Relaxed structures from a DFT study of these cases:
- the reaction Zr(hfac)2* + F* + Hhfac(g) → Zr(hfac)3* + HF(g) at a top Zr atom (originally bonded to 6 F) on amorphous ZrF4
- the reaction Zr(hfac)3* + F* → Zr vacancy + ZrF(hfac)3(g) at a top Zr atom (originally bonded to 6 F) on amorphous ZrF4
- the reaction Zr* + 4 F* → Zr vacancy + ZrF4(g) at a top Zr atom (originally bonded to 6 F) on amorphous ZrF4
- the reaction Zr* + 4 F* + 3 Hhfac(g) → Zr vacancy + ZrF(hfac)3(g) + 3 HF(g) at a top Zr atom (originally bonded to 6 F) on amorphous ZrF4
- a top Zr atom (originally bonded to 6 F) carrying 2 hfac (the surface has 2 F fewer) on amorphous ZrF4
- a top Zr atom (originally bonded to 6 F) carrying 3 hfac (the surface has 3 F fewer) on amorphous ZrF4

They can include metastable forms and reference structures, such as a clean host or a free molecule. Learned potentials proposed many of the starting structures, and made any amorphous part.

A slab (C15F99H3O6Zr21), relaxed in r2SCAN+rVV10 with the first 29 atoms held:
144
Lattice="11.8 0 0 0 11.8 0 0 0 32.5" pbc="T T F"
F 5.17 3.667 6
F 0.532 4.225 6.299
F 5.885 0.834 6.603
F 3.021 1.759 6.646
F 0.841 9.251 6.901
F 9.832 0.775 7.142
Zr 4.769 2.257 7.186
F 8.232 7.753 7.41
F 10.081 3.403 7.685
F 5.358 6.38 7.696
F 0.776 6.566 7.722
Zr 11.765 4.638 8.037
F 10.121 5.927 7.964
F 6.467 2.883 8.49
F 3.026 7.664 8.563
Zr 1.106 8.451 8.568
F 0.235 2.608 8.72
F 3.941 3.478 8.74
F 10.767 8.273 8.673
F 2.725 10.107 8.707
Zr 10.246 1.605 8.767
F 4.37 0.72 8.857
F 1.751 4.505 8.991
F 11.655 0.06 9.06
Zr 8.93 7.241 9.077
F 4.989 9.115 9.229
Zr 4.928 7.051 9.395
F 8.822 0.213 9.552
F 8.221 5.291 9.582
F 6.93 7.458 9.741
F 8.906 2.822 9.8
F 8.562 9.281 9.771
Zr 4.125 10.889 9.954
F 6.309 10.95 10.034
F 11.168 4.883 10.09
F 5.752 5.203 10.084
F 3.408 5.934 10.132
F 0.659 9.711 10.098
Zr 7.026 3.54 10.339
F 0.796 7.108 10.254
F 2.252 11.669 10.528
Zr 3.11 3.925 10.563
F 2.158 2.305 10.757
F 10.912 1.424 10.872
F 5.003 3.038 10.901
F 9.983 7.059 10.875
F 7.036 1.704 11.037
Zr 8.111 10.813 11.068
Zr 0.315 11.577 11.127
F 10.298 10.613 11.164
F 3.501 9.499 11.35
F 1.436 4.751 11.519
F 4.951 7.481 11.505
F 4.465 0.26 11.599
Zr 11.639 6.075 11.81
F 7.592 4.207 12.144
F 8.886 0.412 12.311
F 3.864 4.66 12.342
F 2.416 7.245 12.327
F 8.267 9.252 12.356
F 10.042 5.011 12.483
F 6.575 11.079 12.482
F 0.785 10.226 12.56
F 0.944 0.98 12.67
F 11.576 7.913 12.729
F 8.129 6.729 13.067
Zr 3.868 8.252 13.126
F 0.46 5.567 13.632
F 4.376 10.198 13.554
Zr 5.188 0.4 13.662
F 5.04 2.477 13.737
F 5.967 8.332 13.667
F 9.044 2.782 13.844
F 2.651 2.939 13.924
F 10.505 10.839 13.942
F 3.183 0.588 13.957
F 7.119 1.166 14.092
F 6.162 4.874 14.076
Zr 8.404 4.859 14.104
F 4.215 6.563 14.218
F 2.244 8.893 14.275
Zr 9.118 0.689 14.41
F 11.036 1.366 14.36
Zr 4.171 4.355 14.409
Zr 7.882 8.415 14.421
Zr 0.112 9.32 14.431
F 8.15 10.603 14.544
F 9.902 8.457 14.558
Zr 1.331 1.504 14.817
F 0.48 3.412 14.907
F 10.187 5.475 14.939
F 1.094 11.243 14.891
F 2.394 5.112 15.008
F 0.399 7.403 15.196
F 7.917 6.569 15.366
F 5.42 11.609 15.419
F 7.951 3.988 15.723
Zr 0.391 5.352 15.879
F 7.119 8.852 16.085
F 4.57 3.874 16.187
F 11.495 9.648 16.246
F 9.052 0.835 16.283
O 2.798 1.628 16.302
O 0.272 1.415 16.657
F 3.951 8.402 16.765
O 10.736 4.057 16.88
O 2.001 6.436 16.913
F 3.592 11.072 17.189
O 1.481 3.985 17.257
O 11.206 6.534 17.399
C 3.033 1.535 17.551
C 2.073 7.384 17.735
C 11.536 1.343 17.793
F 5.159 0.594 17.922
C 10.258 3.46 17.862
C 3.513 7.876 17.927
C 3.856 0.307 17.98
F 8.673 5.239 18.037
F 1 11.159 18.098
F 4.319 6.86 18.239
C 11.54 7.442 18.212
F 9.389 8.413 18.324
C 10.697 2.254 18.415
C 1.885 3.559 18.351
C 1.014 7.952 18.424
F 10.647 11.06 18.392
F 7.981 3.232 18.472
C 11.731 0.021 18.551
C 2.656 2.402 18.55
C 9.018 4.076 18.558
F 3.614 8.807 18.876
C 10.379 7.944 19.083
H 1.18 8.743 19.136
F 3.577 11.75 19.244
H 10.236 1.936 19.34
F 0.375 4.999 19.492
H 2.94 2.153 19.561
C 1.539 4.358 19.628
F 9.908 6.93 19.82
F 0.106 0.226 19.867
F 9.283 4.249 19.87
F 2.495 5.273 19.856
F 10.768 8.905 19.93
F 1.455 3.571 20.703
